Calculated properties

r2SCAN meta-GGA gives YB3O6 (space group P21) a shear modulus of 91 GPa and a Young's modulus of 228 GPa.
r2SCAN meta-GGA gives Pd5Y2Si2 (space group P4/mmm) a shear modulus of 58 GPa and a Young's modulus of 152 GPa.